We ran r²SCAN+rVV10 on an orthorhombic NiFe5(131) slab (space group Cmmm, no. 65) and found that its surface energy γ is 2.74 J m-2.